Simulation summary

We ran MACE-MPA-0 (machine-learned potential) on Hg2GaAlO4 (P-3m1) and found that its Hill shear modulus is 41.71 GPa, its modulus of elasticity (Hill average) is 112.5 GPa, its elastic tensor component C11 is 240.2 GPa, its elastic tensor component C12 is 102.7 GPa, its elastic tensor component C13 is 40.20 GPa and its elastic tensor component C33 is 271.0 GPa.
We ran PET-OMat-S (machine-learned potential) on SiTeO4 (Cmmm) and found that its Hill shear modulus is 88.32 GPa, its modulus of elasticity (Hill average) is 227.8 GPa, its isotropic Poisson ratio (VRH) is 0.290, its vL (polycrystal) is 7.422 km/s, its transverse sound velocity vt of the polycrystalline aggregate is 4.038 km/s and its θD from the mean sound velocity is 599.0 K.